First-principles data

NH4AlF4 [P42/mbc, #135]
functional: r2SCAN+rVV10
electron effective mass mn* (density of states): 0.54 m_e
300 K effective density of conduction-band states NC: 9.8e+18 per cm³
energy difference between the first and second conduction bands: 0.81 eV
effective mass of a hole (m*h): 4.8 m_e
hole DOS effective mass: 6.9 m_e
effective DOS Nv (T = 300 K): 4.5e+20 per cm³

Lu2OsB6 [Pbam, #55]
functional: DFT (r2SCAN)
Fermi-level DOS including spin-orbit effects: 0.07 per eV per atom
cohesive energy Ec including the spin-orbit interaction: 6.70 eV/atom